Computed values

optB88-vdW//rev-vdW-DF2 run on HCl adsorbed on Si-terminated NbSi2(10-12) precovered with 9.1 Cl per nm², 1.53 nm² cell (remark: the same calculation in rev-vdW-DF2 missed its lab check on clean surfaces; the surface itself rearranges; the layer rearranges into a lower form than its reference; the search may have missed a lower arrangement of the layer; may include a further rebuilding of the surface) finished: binding energy to the surface (negative if bound) = -0.20 eV, coverage-induced change in adsorption energy from the clean surface (positive if weaker) = 0.07 eV
RPBE//rev-vdW-DF2 run on Al(CH3)2Cl adsorbed on Al/Ir-terminated IrAl(110) precovered with 7.8 CH3 per nm², 1.02 nm² cell (remark: the same calculation in rev-vdW-DF2 missed its lab check on clean surfaces) finished: binding energy to the surface (negative if bound) = 0.25 eV
RPBE//rev-vdW-DF2 run on Ir(MeCp)(chd) adsorbed on Ir(211) precovered with 5.5 H per nm², 1.82 nm² cell, chd: 1,3-cyclohexadiene (remark: the same calculation in rev-vdW-DF2 missed its lab check on clean surfaces; an adsorbate's ring lies on the surface, and has nearly left its metal) finished: binding energy to the surface (negative if bound) = -0.41 eV
RPBE//rev-vdW-DF2 run on Cl* on Si-terminated TaSi2(10-12) with CH3* preadsorbed at a coverage of 7.9 nm⁻², lateral cell area: 1.53 nm² (remark: the same calculation in rev-vdW-DF2 missed its lab check on clean surfaces; the surface itself rearranges; the layer has a lower arrangement that the search missed) finished: binding energy to the surface (negative if bound) = -2.90 eV, coverage-induced change in adsorption energy from the clean surface (positive if weaker) = 0.21 eV
r2SCAN+rVV10 run on dicobalt hexacarbonyl tert-butylacetylene adsorbed on hydroxylated bixbyite In2O3(111), with 3.4 bridging OH per nm², coverage 0.56 per nm², intact (remark: not checked against measurements; a bond of the surface opens) finished: ΔE_ads (negative means binding) = -1.27 eV
rev-vdW-DF2 run on H2O adsorbed on the Mo(321) surface precovered with 6.3 × 10^14 Br atoms/cm², lateral cell area: 1.11 nm² (remark: this method missed its lab check on clean surfaces) finished: binding energy to the surface (negative if bound) = -0.60 eV, coverage-induced change in adsorption energy from the clean surface (positive if weaker) = 0.25 eV
r2SCAN+rVV10//rev-vdW-DF2 run on F on RuAl(100), Al-terminated and precovered with 14.9 F adatoms/nm², lateral cell area: 1.07 nm² (remark: the same calculation in rev-vdW-DF2 missed its lab check on clean surfaces; the surface itself rearranges; the layer rearranges into a higher form than its reference, and a lower one may exist) finished: binding energy to the surface (negative if bound) = -4.74 eV, coverage-induced change in adsorption energy from the clean surface (positive if weaker) = 0.98 eV
RPBE-D3//r2SCAN+rVV10 run on trisilylamine adsorbed on α-cristobalite SiO2(101) with 4.9 F per nm², molecularly adsorbed at 0.61 per nm² (remark: not checked against measurements) finished: ΔE_ads (negative means binding) = -0.38 eV
rev-vdW-DF2//r2SCAN+rVV10 run on Ta(NMe2)5 adsorbed on bare GaAs(110), molecularly adsorbed at 0.74 per nm² (remark: the same calculation in r2SCAN+rVV10 missed its lab check) finished: ΔE_ads (negative means binding) = -0.95 eV
r2SCAN+rVV10//rev-vdW-DF2 run on NO adsorbed on Si/Ti-terminated Ti5Si3(0001) (remark: the same calculation in rev-vdW-DF2 missed its lab check; run without spin, with rev-vdW-DF2's change with spin added; the program warned about an electronic state) finished: binding energy to the surface (negative if bound) = -4.82 eV, formation energy relative to NH3(g), H2O(g) and H2(g) = -0.36 eV
RPBE//rev-vdW-DF2 run on SiCl4* on Si-terminated C54-TiSi2(111) precovered by Br* at 8.8 nm⁻², lateral cell area: 1.36 nm² (remark: the same calculation in rev-vdW-DF2 missed its lab check on clean surfaces; the surface itself rearranges; the layer has a lower arrangement that the search missed; may include a further rebuilding of the surface; the layer is metastable) finished: binding energy to the surface (negative if bound) = 0.22 eV, coverage-induced change in adsorption energy from the clean surface (positive if weaker) = 0.01 eV
rev-vdW-DF2 run on H2O adsorbed on Ru(10-15) precovered with 1.8 (EtCp) per nm², 1.69 nm² cell (remark: this method missed its lab check on clean surfaces) finished: binding energy to the surface (negative if bound) = -0.71 eV
HSE06-D3//r2SCAN+rVV10 run on SiH2Cl2 adsorbed on hydroxylated tetragonal SrTiO3(001), SrO-terminated, with 3.3 OH bridging two Sr and 3.3 lattice OH per nm², molecularly adsorbed at 0.83 per nm² (remark: not checked against measurements; partly dissociated, with a bond stretched by over 18%; the real surface's reconstruction is left out; the surface is metastable, as it has a lower form; at best metastable, as a reacted form is lower in r2SCAN+rVV10; a bond of the surface opens) finished: ΔE_ads (negative means binding) = -2.81 eV
r2SCAN+rVV10 run on GaN(0001) with OH on three of every four top Ga atoms and H2O on the fourth, with adsorbed MoCl5, molecularly adsorbed at 0.95 per nm² (remark: not checked against measurements; the slab has an unscreened polarization field; the surface is metastable, as it has a lower form; at best metastable, as a reacted form is lower in r2SCAN+rVV10; a bond of the surface opens) finished: ΔE_ads (negative means binding) = -1.80 eV
rev-vdW-DF2 run on SiH3Cl adsorbed on Si-terminated tetragonal MoSi2(112) precovered with 5.6 I per nm², 1.24 nm² cell (remark: this method missed its lab check on clean surfaces; the surface itself rearranges) finished: binding energy to the surface (negative if bound) = -0.21 eV, coverage-induced change in adsorption energy from the clean surface (positive if weaker) = 0.13 eV
r2SCAN+rVV10//rev-vdW-DF2 run on AlH(N(CH3)2)2 adsorbed on Al-terminated NiAl(100) (remark: the same calculation in rev-vdW-DF2 missed its lab check) finished: binding energy to the surface (negative if bound) = -3.70 eV, formation energy ΔE_f with respect to solid aluminum and gaseous CH4, NH3 and H2 = 0.52 eV
r2SCAN+rVV10//rev-vdW-DF2 run on atomic I adsorbed on Rh(111) precovered with 1.3 hfac per nm², 1.57 nm² cell, hfac: hexafluoroacetylacetonate (remark: the same calculation in rev-vdW-DF2 missed its lab check on clean surfaces; the slab's lower magnetic state isn't used) finished: binding energy to the surface (negative if bound) = -3.69 eV
r2SCAN+rVV10 run on F2/fluorinated rutile-TiO2(110) (F_t 5.2 nm⁻², F_br 5.2 nm⁻²), molecularly adsorbed at 0.87 per nm² (remark: not checked against measurements; depends on the slab's thickness; the surface is metastable, as it has a lower form; at best metastable, as a reacted form is lower in r2SCAN+rVV10) finished: ΔE_ads (negative means binding) = -0.16 eV
vdW-DF2 run on acetylacetone (enol) adsorbed on Cu(100), with half a layer of Cl in fourfold hollows (c(2×2)), coverage 0.99 per nm², intact (remark: not checked against measurements) finished: ΔE_ads (negative means binding) = -0.44 eV
optB88-vdW//rev-vdW-DF2 run on Hf(CH3O)(MeCp)2(CH3) adsorbed on Hf/N-terminated HfN(100) (remark: the same calculation in rev-vdW-DF2 missed its lab check) finished: binding energy to the surface (negative if bound) = -2.52 eV, formation energy ΔE_f with respect to solid hafnium and gaseous CH4, H2O and H2 = 8.50 eV
optB88-vdW//rev-vdW-DF2 run on H2 on Si-terminated tetragonal WSi2(112) with 9.6 preadsorbed Cl atoms per nm², lateral cell area: 1.24 nm² (remark: the same calculation in rev-vdW-DF2 missed its lab check on clean surfaces; a stray imaginary mode, so a lower structure may lie near; the surface itself rearranges; the layer rearranges into a lower form than its reference; the search may have missed a lower arrangement of the layer; may include a further rebuilding of the surface) finished: binding energy to the surface (negative if bound) = -0.06 eV, coverage-induced change in adsorption energy from the clean surface (positive if weaker) = 0.02 eV
rev-vdW-DF2//r2SCAN+rVV10 run on HfCp(NMe2)3 adsorbed on hydroxylated monoclinic HfO2(001), with 7.6 bridging OH per nm², molecularly adsorbed at 0.95 per nm² (remark: not checked against measurements; partly dissociated, with a bond stretched by over 18%; at best metastable, as a reacted form is lower in r2SCAN+rVV10) finished: ΔE_ads (negative means binding) = -0.88 eV
optB88-vdW//rev-vdW-DF2 run on Al(CH2CHCH2)I2* on Al-terminated Ni2Al3(10-11) (remark: the same calculation in rev-vdW-DF2 missed its lab check) finished: binding energy to the surface (negative if bound) = -3.37 eV, formation energy ΔE_f with respect to solid aluminum and gaseous CH4, HI and H2 = -2.16 eV
optB88-vdW//rev-vdW-DF2 run on Al(CH3)ClI adsorbed on Al/Cu-terminated η2-CuAl(001) (axes b < c < a) (remark: the same calculation in rev-vdW-DF2 missed its lab check) finished: binding energy to the surface (negative if bound) = -2.21 eV, formation energy relative to Al(s), CH4(g), HCl(g), HI(g) and H2(g) = -3.85 eV
rev-vdW-DF2 run on Co/Si-terminated CoSi2(110) with adsorbed SiHF3 (remark: this method missed its lab check) finished: binding energy to the surface (negative if bound) = -0.22 eV, formation energy relative to HF(g), SiH4(g) and H2(g) = -4.13 eV
RPBE//rev-vdW-DF2 run on atomic I adsorbed on Co/Si-terminated CoSi(100) precovered with 1.3 iPr-amd per nm², 1.56 nm² cell, iPr-amd: N,N'-diisopropylacetamidinate (remark: the same calculation in rev-vdW-DF2 missed its lab check on clean surfaces) finished: binding energy to the surface (negative if bound) = -1.92 eV
optB88-vdW//rev-vdW-DF2 run on Al(C2H5)3 adsorbed on an aluminum-terminated Al3Ta(110) slab precovered with 5.7 bromine atoms per nm², lateral cell area: 1.4 nm² (remark: the same calculation in rev-vdW-DF2 missed its lab check on clean surfaces; an adsorbed state may be short-lived) finished: binding energy to the surface (negative if bound) = -1.37 eV
rev-vdW-DF2//r2SCAN+rVV10 run on EtOH adsorbed on Si(111), with one OH on each top Si atom, molecularly adsorbed at 0.87 per nm² (remark: not checked against measurements; an idealized termination) finished: ΔE_ads (negative means binding) = -0.84 eV
r2SCAN+rVV10 run on CH4 on 1 ML fcc-site H preadsorbed on Co(0001), molecularly adsorbed at 1.19 per nm² (remark: not checked against measurements) finished: ΔE_ads (negative means binding) = -0.14 eV
optB88-vdW//rev-vdW-DF2 run on Cu(P(CH3)3)(acac) adsorbed on Al-terminated θ-CuAl2(001) precovered with 16.4 H per nm², 1.83 nm² cell, acac: acetylacetonate (remark: the same calculation in rev-vdW-DF2 missed its lab check on clean surfaces; the surface itself rearranges; a bond is so stretched that an adsorbate may be little more than its pieces; the layer rearranges into a higher form than its reference, and a lower one may exist; an adsorbed state may be short-lived; it may split as it lands; may include a further rebuilding of the surface) finished: binding energy to the surface (negative if bound) = -2.12 eV
ωB97M-V//r2SCAN+rVV10 run on SiH2Cl2 on fluorinated α-Al2O3(0001) with 5.1 nm⁻² terminal F and 5.1 nm⁻² bridging F, molecularly adsorbed at 0.73 per nm² (remark: not checked against measurements; at best metastable, as a reacted form is lower in r2SCAN+rVV10) finished: ΔE_ads (negative means binding) = -0.52 eV
r2SCAN+rVV10//rev-vdW-DF2 run on AlH(CH3)2 adsorbed on Al-terminated γ-TiAl(110) precovered with 8.8 Cl per nm², 1.37 nm² cell (remark: the same calculation in rev-vdW-DF2 missed its lab check on clean surfaces; the surface itself rearranges; the layer rearranges into a lower form than its reference; it may split as it lands; the layer has a lower arrangement that the search missed; the search may have missed a lower arrangement of the layer; may include a further rebuilding of the surface; the layer is metastable; the slab's lower magnetic state isn't used) finished: binding energy to the surface (negative if bound) = -1.58 eV